Formula; Symmetry; Case; Functional; Calculated bandgap [eV]
NiPt₅Ge₄; Amm2, orthorhombic; (010) surface plane, 6.9 Å thick layer; r2SCAN; 0.00